Calculated properties

At the GGA-PBEsol level, ScLu2TaO7 (space group Cmcm, #63) shows a calculated bandgap of 2.9 eV. According to HISS, NbAu3 (space group P4/mmm, #123) has a calculated bandgap of 0.0 eV. At the GFN1-xTB (tight binding) level, tungstenite (tungsten disulfide) (space group P63/mmc, #194) (uniaxially strained by -4.5% along [1-100], zero transverse strain) (remark: doubtful: it relaxed to a cell whose proportions differ from the given one's by over 8%) shows a calculated bandgap of 1.8 eV. Experimentally, unstrained WS2 (P63/mmc) has a band gap of 1.4 eV (bulk, indirect). At the HSE level, MgMoN2 (space group P63/mmc) shows a calculated bandgap of 1.3 eV. At the r²SCAN level, Hf3N4 (hafnium(IV) nitride) (space group C2/m, #12) shows a calculated bandgap of 1.3 eV. In the lab, Hf3N4 (cubic (c-Hf3N4), I-43d) shows a band gap of 1.8 eV. According to HSE, CaPdRuSi2 (space group I-4m2, #119) has a calculated bandgap of 0.0 eV. At the DFT-LDA level, PbGe4O9 (space group C2) shows a calculated bandgap of 3.8 eV. At the r²SCANh level, MgZn4S3Te2 (space group I-4m2, #119) (keeping the MgCd4S3Te2 lattice) shows a calculated bandgap of 1.8 eV. According to HSE, Al2Ga2N3P (space group Cm) has a calculated bandgap of 1.0 eV. At the r²SCAN+rVV10 level, WTiMo2Te8 (space group Pmm2, #25) shows a calculated bandgap of 0.0 eV. At the ωB97X level, rhombohedral barium titanate (space group R3m, #160) (uniaxially strained by -2.4% along [1-100], zero transverse strain) shows a calculated bandgap of 8.6 eV. Measurements on unstrained BaTiO3 (perovskite, P4mm) find a band gap of 3.3 eV (approximate). According to HSE, CdB2 (space group P6/mmm, #191) has a calculated bandgap of 0.0 eV.